compound  space group  system  theory  remark  result  experimental value
Ti3MoCN  Imm2  -  DFT-PBEsol  -  V/N 13 Å³/atom  -
CuAl3As2S2  P-4m2  -  DFT-r2SCAN  -  formation enthalpy -0.8 eV atom⁻¹  -
ZrNi6P4  P-6m2  -  DFT-r2SCAN  -  electronic DOS in a window of about ±0.4 eV centered on the Fermi energy 0.549 states/eV per atom  -
Sb2S2Te  R3m  -  rev-vdW-DF2  -  V/N 27 Å³/atom  -
ordered GaP0.25As0.5Sb0.25  I-4  -  LC-ωPBE  -  V/N 22 Å³/atom  -
LuBrI2  P21/m  +1.5% biaxial strain in the (010) plane  r2SCAN+D3(BJ)  without LO-TO splitting  ω_max(Γ) 164 cm⁻¹  -
β-cristobalite silica  I-42d  +2% uniaxial strain along [110], other dimensions held  mBEEF  -  calculated band-gap energy 6.3 eV  unstrained SiO2 (phase not stated): band gap = 9.0 eV (indirect)
Ge6SiC  P3m1  -  DFT (LDA)  -  lowest optical-branch frequency at the BZ center (negative for an imaginary mode) 54.62 cm⁻¹  -
Cu2Ga3  P-3m1  -  DFT-r2SCAN  -  lowest optical-branch frequency at the BZ center (negative for an imaginary mode) 85.48 cm⁻¹  -
La3CuN  P4/mmm  -  DFT-HSE06  -  calculated band-gap energy 0.0 eV  -
ordered AgZnInSe2.5S0.5  P1  -  r2SCANh  -  calculated band-gap energy 1.0 eV  -
FeNi4  I4/m  -  DFT-r2SCAN  -  V/N 11 Å³/atom  -